Calculated properties

Task: estimate the transition-state theory on r2SCAN+rVV10 result for the reaction Si2H6(g) → Si2H5* + H* (dissociative adsorption) at the two atoms of one dimer (bare Si and bare Si) on otherwise bare Ge(001)-2×1 surface with a full top layer of Si atoms (A = 2.56 nm² per surface cell) (remark: this method missed its lab check on barriers).
Answer: log10 of the rate of crossing the barrier in s⁻¹ (from the gas at 1 Torr, per free site, 300 °C) 4.4, log10 of the rate of crossing the barrier in s⁻¹ (from the gas at 1 Torr, per free site, 400 °C) 3.9, log10 of the rate of crossing the barrier in s⁻¹ (from the gas at 1 Torr, per free site, 500 °C) 3.6, log10 of the rate constant of crossing the barrier in s⁻¹ (from the adsorbed state, 300 °C) 10.3, log10 of the rate constant of crossing the barrier in s⁻¹ (from the adsorbed state, 400 °C) 10.5 and log10 of the rate constant of crossing the barrier in s⁻¹ (from the adsorbed state, 500 °C) 10.6

Task: estimate the transition-state theory on RPBE//r2SCAN+rVV10 result for the reaction Si2H6(g) → SiH3* + SiH3* (dissociative adsorption) at two neighbouring top atoms (bare Si and bare Si) on hydrogen-passivated silicon (111) surface outside the reaction site (A = 1.15 nm² per surface cell) (remark: r2SCAN+rVV10 missed its lab check on barriers).
Answer: log10 of the rate of crossing the barrier in s⁻¹ (from the gas at 1 Torr, per free site, 400 °C) -5.0, log10 of the rate of crossing the barrier in s⁻¹ (from the gas at 1 Torr, per free site, 600 °C) -3.2, log10 of the rate of crossing the barrier in s⁻¹ (from the gas at 1 Torr, per free site, 800 °C) -2.0 and log10 of the rate of crossing the barrier in s⁻¹ (from the gas at 1 Torr, per free site, 1000 °C) -1.2

Q: What does transition-state theory on ωB97M-V//r2SCAN+rVV10 give for the etch step (*O)3SiF + F(g) → (*O)2SiF2 + *O• (F• breaking the Si-O back bond, from the Si side) on α-cristobalite SiO$_2$(101) with an F coverage of 4.9 nm⁻² (surface area of 1.63 nm² per cell) (remark: r2SCAN+rVV10 missed its lab check on barriers; a barrierless path may exist; semilocal DFT tends to lower or remove radicals' barriers)?
A: The log10 of the rate of crossing the barrier in s⁻¹ (from the gas at 1 Torr, per free site, 25 °C) is 3.1, the log10 of the rate of crossing the barrier in s⁻¹ (from the gas at 1 Torr, per free site, 250 °C) is 3.5, the log10 of the rate of crossing the barrier in s⁻¹ (from the gas at 1 Torr, per free site, 600 °C) is 3.7 and the log10 of the rate constant of crossing the barrier in s⁻¹ (from the adsorbed state, 25 °C) is 9.5.

Q: What does transition-state theory on r2SCAN+rVV10 give for the etch step *Hf + *OH + HCl(g) → *Hf-Cl + H2O(g) (HCl turning OH into H2O; once the site has reacted with 1 HCl) on bare amorphous HfO$_2$ surface (surface area of 1.19 nm² per cell) (remark: not checked against measurements; a barrierless path may exist; one patch of a glass that a learned potential made; the products lie above the transition state)?
A: The log10 of the rate of crossing the barrier in s⁻¹ (from the gas at 1 Torr, per free site, 25 °C) is 4.1, the log10 of the rate of crossing the barrier in s⁻¹ (from the gas at 1 Torr, per free site, 250 °C) is 3.5, the log10 of the rate of crossing the barrier in s⁻¹ (from the gas at 1 Torr, per free site, 600 °C) is 3.2, the log10 of the rate constant of crossing the barrier in s⁻¹ (from the adsorbed state, 25 °C) is 6.1, the log10 of the rate constant of crossing the barrier in s⁻¹ (from the adsorbed state, 250 °C) is 8.5 and the log10 of the rate constant of crossing the barrier in s⁻¹ (from the adsorbed state, 600 °C) is 9.7.

Q: What does transition-state theory on RPBE//r2SCAN+rVV10 give for the reaction Si3H8(g) → SiH(SiH3)2* + H* (dissociative adsorption) at the two atoms of one dimer (bare Ge and bare Ge) on otherwise H-passivated Ge(001)-2×1 surface (A = 2.56 nm² per surface cell) (remark: r2SCAN+rVV10 missed its lab check on barriers)?
A: The log10 of the rate of crossing the barrier in s⁻¹ (from the gas at 1 Torr, per free site, 300 °C) is -5.5, the log10 of the rate of crossing the barrier in s⁻¹ (from the gas at 1 Torr, per free site, 400 °C) is -4.6 and the log10 of the rate of crossing the barrier in s⁻¹ (from the gas at 1 Torr, per free site, 500 °C) is -3.9.